Within r²SCAN, the (110) face of BiSn2Ga (I-42d) (4.5 Å film) (remark: doubtful) is found to have a work function Φ of 4.15 eV.
Mo replacing Si (site 1 of 3) in 6H-silicon carbide (P6_3mc) (16.7% Mo) was studied in SG4, where its calculated HOMO-LUMO energy gap ΔEHL equals 0.000 eV.
Within PBEsol, RhMnBaP2 (I-4m2) is found to have a lowest q = 0 optical phonon frequency ν_opt (minus sign if imaginary) of 89.44 cm-1.
The (001) face of Cr2W (I4/mmm) (13.2 Å film) was studied in SCAN+rVV10 (remark: doubtful), where its magnetic moment per atom equals 0.49 μB/atom.